Simulation summary

- a single Ag adatom at a close-packed step of Ag(100): transition-state theory on RPBE with r2SCAN+rVV10's prefactor (remark: the same calculation in r2SCAN+rVV10 missed its lab check on barriers) intralayer hop rate per path on the terrace, 25 °C 1.4e+06 s⁻¹, intralayer hop rate per path on the terrace, 100 °C 2.5e+07 s⁻¹, intralayer hop rate per path on the terrace, 250 °C 6.7e+08 s⁻¹, intralayer hop rate per path on the terrace, 400 °C 4.2e+09 s⁻¹
- surface reaction CHCHCHC_ads → CCHCHC_ads + H_ads on IrAl(110), Al/Ir termination: optB88-vdW//rev-vdW-DF2 (remark: not checked against measurements) reaction energy for separately adsorbed reactants and products -0.21 eV